DFT results

compound  space group  case  functional  substitution energy [eV]
Ba4NiSbO8  P2/m  Sr substituting for Ba (site 2 of 2), 1 in 8  r2SCAN meta-GGA  -0.1